Q: What does HSE06 give for orthorhombic Al2Rh in Cmcm?
A: The ΔH_f is -0.93 eV per atom.

Q: What does PET-OMat-S (machine-learned potential) give for rhombohedral ordered Mg0.5Cd0.5O in R3m (+1.2% biaxial strain in the (0001) plane)?
A: The strain energy E_s is 2.164 meV per atom and the ⟨σ_∥⟩ (tension positive) is 1.923 GPa.